Task: estimate the r²SCAN result for an O atom (bonded to 3 In; 3.30 Å from the defect) at an O vacancy (charge 0; the missing O was bonded to 1 In and 2 Ga; nearest metals Ga at 1.7 Å, Ga at 2.0 Å, In at 2.4 Å, In at 2.9 Å and Ga at 3.7 Å) in amorphous In-Ga oxide (In:Ga = 2:1) (remark: not checked against measurements; a learned potential made the glass; it may ionize in a larger cell; with the core hole its sign may differ).
Answer: initial-state contribution to the O 1s binding energy shift from the average over O atoms in the defect-free film 0.25 eV and initial-state ΔBE(O 1s) vs. the same atom without the defect 0.04 eV

Q: What does r²SCAN give for an O atom (bonded to 4 Zn; 3.51 Å from the defect) at interstitial H (charge -1; as a hydroxyl; nearest metals Zn at 2.4 Å, Ga at 2.4 Å, Zn at 2.5 Å, Zn at 2.7 Å and Zn at 2.7 Å) in amorphous Ga-Zn-O with Ga:Zn = 1:5 (remark: not checked against measurements; a learned potential made the glass; metals trap two of the electrons, and in HSE06 such forms are almost never as stable as charge +1; includes a lasting rearrangement of the glass; without the cell's charged background, about 0.2 eV higher per unit of positive charge; with the core hole its sign may differ)?
A: The initial-state contribution to the O 1s binding energy shift from the average over O atoms in the defect-free film is 0.25 eV and the initial-state ΔBE(O 1s) vs. the same atom without the defect is -0.29 eV.

Task: estimate the r²SCAN result for an O atom (bonded to 1 Ga and 3 Zn; 3.54 Å from the defect) at an O vacancy holding one H (charge -1; as H on metal; the missing O was bonded to 1 Ga and 3 Zn; nearest metals Zn at 1.8 Å, Zn at 1.9 Å, Zn at 1.9 Å, Ga at 2.3 Å and Zn at 3.2 Å) in amorphous Ga-Zn-O with Ga:Zn = 1:2 (remark: not checked against measurements; a learned potential made the glass; metals trap two of the electrons, and in HSE06 such forms are almost never as stable as charge +1; without the cell's charged background, about 0.2 eV higher per unit of positive charge; with the core hole its sign may differ).
Answer: initial-state contribution to the O 1s binding energy shift from the average over O atoms in the defect-free film 0.12 eV and initial-state ΔBE(O 1s) vs. the same atom without the defect -0.16 eV

Task: estimate the r²SCAN result for an O atom (bonded to 3 Ga; 3.56 Å from the defect) at an O vacancy with one H 2.7 Å away (charge -1; as H on metal; the missing O was bonded to 1 In, 1 Ga and 1 Zn; the metals nearest to the vacant site are In at 1.3 Å, Ga at 1.6 Å, Zn at 2.7 Å, In at 3.1 Å and Ga at 3.4 Å) in InGaZnO4 (amorphous, quench rate = 270 K/ps) (remark: not checked against measurements; a learned potential made the glass; metals trap two of the electrons, and in HSE06 such forms are almost never as stable as charge +1; without the cell's charged background, about 0.2 eV higher per unit of positive charge; with the core hole its sign may differ).
Answer: initial-state contribution to the O 1s binding energy shift from the average over O atoms in the defect-free film 0.00 eV and initial-state ΔBE(O 1s) vs. the same atom without the defect -0.19 eV

Q: What does r²SCAN give for an O atom (bonded to 2 In and 2 Zn; 3.00 Å from the defect) at an O vacancy holding one H (charge -1; as H on metal; the missing O was bonded to 1 In and 3 Zn; nearest metals Zn at 1.3 Å, In at 2.0 Å, Zn at 2.1 Å, Zn at 2.3 Å and Zn at 3.1 Å) in amorphous In-Zn-O with In:Zn = 1:3 (remark: not checked against measurements; a learned potential made the glass; it may ionize in a larger cell; metals trap two of the electrons, and in HSE06 such forms are almost never as stable as charge +1; without the cell's charged background, about 0.2 eV higher per unit of positive charge; with the core hole its sign may differ)?
A: The initial-state contribution to the O 1s binding energy shift from the average over O atoms in the defect-free film is -0.12 eV and the initial-state ΔBE(O 1s) vs. the same atom without the defect is -0.11 eV.

Task: estimate the r²SCAN result for an O atom (bonded to 2 Ga and 2 Zn; 3.06 Å from the defect) at an O vacancy with one H 3.6 Å away (charge -1; as H on metal; the missing O was bonded to 4 Zn; the metals nearest to the vacant site are Zn at 1.6 Å, In at 1.6 Å, Zn at 1.9 Å, Zn at 3.3 Å and Zn at 3.5 Å) in amorphous In-Ga-Zn-O (In:Ga:Zn = 1:3:6) (remark: not checked against measurements; a learned potential made the glass; metals trap two of the electrons, and in HSE06 such forms are almost never as stable as charge +1; without the cell's charged background, about 0.2 eV higher per unit of positive charge; with the core hole its sign may differ).
Answer: initial-state contribution to the O 1s binding energy shift from the average over O atoms in the defect-free film 0.40 eV and initial-state ΔBE(O 1s) vs. the same atom without the defect 0.04 eV

Task: estimate the r²SCAN result for an O atom (bonded to 1 In and 2 Ga; 1.75 Å from the defect) at an O vacancy (charge +2; the missing O was bonded to 3 Ga; nearest metals Ga at 1.6 Å, Ga at 2.4 Å, Ga at 3.1 Å, In at 3.3 Å and Ga at 3.6 Å) in amorphous In-Ga-O with In:Ga = 1:5 (remark: not checked against measurements; a learned potential made the glass; includes a lasting rearrangement of the glass; without the cell's charged background, about 0.2 eV higher per unit of positive charge; with the core hole its sign may differ).
Answer: initial-state contribution to the O 1s binding energy shift from the average over O atoms in the defect-free film 0.17 eV and initial-state ΔBE(O 1s) vs. the same atom without the defect 0.50 eV

Q: What does r²SCAN give for an O atom (bonded to 2 Ga and 1 Zn; to 1 In, 2 Ga and 1 Zn without the defect; 3.46 Å from the defect) at interstitial H (charge -1; as a hydroxyl; nearest metals Ga at 2.5 Å, In at 2.6 Å, Zn at 2.6 Å, Zn at 3.0 Å and In at 3.1 Å) in amorphous In-Ga-Zn-O (In:Ga:Zn = 3:2:1) (remark: not checked against measurements; a learned potential made the glass; it may ionize in a larger cell; metals trap two of the electrons, and in HSE06 such forms are almost never as stable as charge +1; includes a lasting rearrangement of the glass; without the cell's charged background, about 0.2 eV higher per unit of positive charge; with the core hole its sign may differ)?
A: The initial-state contribution to the O 1s binding energy shift from the average over O atoms in the defect-free film is 0.41 eV and the initial-state ΔBE(O 1s) vs. the same atom without the defect is -0.02 eV.

Q: What does r²SCAN give for an O atom (neighbours Ga at 1.92 Å (which has 5 O), Ga at 1.94 Å (3 O), Zn at 2.02 Å (4 O), Zn at 2.05 Å (4 O); 2.94 Å from the defect) at an O vacancy holding one H (charge +1; as H on metal; the missing O was bonded to 2 Ga and 2 Zn; nearest metals Ga at 2.2 Å, Zn at 2.4 Å, Ga at 2.4 Å, Zn at 2.6 Å and Ga at 3.5 Å) in amorphous Ga-Zn-O with Ga:Zn = 2:1 (remark: not checked against measurements; a learned potential made the glass; without the cell's charged background, about 0.2 eV higher per unit of positive charge; with the core hole its sign may differ)?
A: The initial-state contribution to the O 1s binding energy shift from the average over O atoms in the defect-free film is 0.09 eV and the initial-state ΔBE(O 1s) vs. the same atom without the defect is 1.20 eV.

Task: estimate the r²SCAN result for an O atom (bonded to 3 In; 3.11 Å from the defect) at interstitial H (charge -1; as H on metal; nearest metals Zn at 1.7 Å, Zn at 2.0 Å, In at 2.4 Å, In at 2.8 Å and Ga at 3.6 Å) in amorphous In-Ga-Zn-O (In:Ga:Zn = 2:3:1) (remark: not checked against measurements; a learned potential made the glass; usually not the lowest form at this charge; includes a lasting rearrangement of the glass; without the cell's charged background, about 0.2 eV higher per unit of positive charge; with the core hole its sign may differ).
Answer: initial-state contribution to the O 1s binding energy shift from the average over O atoms in the defect-free film -0.29 eV and initial-state ΔBE(O 1s) vs. the same atom without the defect 0.16 eV